Computed values

GFN1-xTB (tight binding) predicts that ordered Ga$_{0.2}$Al$_{0.8}$P (space group Cm, #8) (+2% (001) biaxial strain) has a volume per atom of 22.1 Å³ per atom.